We ran r2SCAN+rVV10 on the (2 1 1) cubic Ba3Bi4O12 surface [Im-3m] and found that its E_surf is 1.0 J/m². When the (1 1 0) tetragonal HgZnS2 surface [I-42d] is calculated with r2SCAN, the E_surf is 0.4 J/m². We ran r2SCAN on the (010) surface of YTiTaO6 [Cm] and found that its E_surf is 1.1 J/m². When the (1 1 0) tetragonal ZnGaAlSiAs4 surface [I-4] is calculated with r2SCAN, the E_surf is 0.8 J/m². We ran r2SCAN on the (0001) surface of Mg2Hg [P6222] and found that its E_surf is 0.5 J/m². When the (20-1) surface of Sc2S3 [C2/m] is calculated with r2SCAN, the E_surf is 0.5 J/m². We ran r2SCAN on the (101) surface of Zn2GaTaN4 [I-4] (remark: may be polar) and found that its E_surf is 1.9 J/m². We ran r2SCAN+rVV10 on the (0001) surface of GaS [R-3m] and found that its E_surf is 0.1 J/m².